lithium rhodium telluride (LiRhTe$_{2}$) in P$\bar{3}$m1; PET-MAD-S 1.6 (machine-learned potential); shear modulus (Hill average) 29.35 GPa; Young's modulus (Hill average) 74.43 GPa; elastic constant C11 117.9 GPa; elastic constant C12 45.81 GPa; elastic constant C13 34.58 GPa; elastic constant C33 55.49 GPa